DFT results

divanadium nitride (P-31m), Mn diffusion by exchange with a vacancy, on the V sublattice, in a pair with one V vacancy
functional: PBEsol on r2SCAN geometries
m_Mn at the TS: 0 Bohr magnetons